{"compound": "[Ba(HPO4)(H2O)7](aq)", "system": "distorted dodecahedral, singlet, ligand bound by 1 phosphoryl O, protonated at phosphoryl O; ligand, in any protonation state: phosphate", "method": "ωB97M-V/SMD//B3LYP-D4 with no outer waters", "IAO-derived charge on the barium atom [e]": 1.83, "q_IAO(HPO4 ligand) [e]": -1.75, "average net charge per water ligand from IAO population analysis [e]": -0.01, "IAO charge on the most positive H [e]": 0.423}
{"compound": "[Ba(C4H4O6)(OH)(H2O)5]- in aqueous media", "system": "distorted dodecahedral, singlet, ligand bound by 2 carboxyl O, protonated at alcohol O ×2; ligand, in any protonation state: L-tartrate", "method": "ωB97M-V/SMD//B3LYP-D4 with no outer waters", "IAO-derived charge on the barium atom [e]": 1.83, "IAO charge on the L-tartrate ligand [e]": -1.73, "average net charge per water ligand from IAO population analysis [e]": -0.05, "IAO partial charge of the OH ligand [e]": -0.82, "IAO charge on the most positive H [e]": 0.423}